Task: estimate the r2SCAN meta-GGA result for Ag$_5$Ca$_6$ (space group Immm).
Answer: DOS at E$_F$ 0.78 per eV per atom

Q: What does r²SCAN with spin–orbit coupling give for CaCl$_2$EuH$_2$ (space group P4mm)?
A: The μ₀M_spin is 0.77 T.